First-principles data

Formula	Case	Theory	Shortest N–Ir bond length between adsorbate and surface [angstrom]	Maximum N-H bond length within the adsorbate [angstrom]
NH3/Ir(211) precovered with hfac at a density of 1.6 nm⁻²	1.82 nm² cell, hfac: hexafluoroacetylacetonate	rev-vdW-DF2	2.14	1.03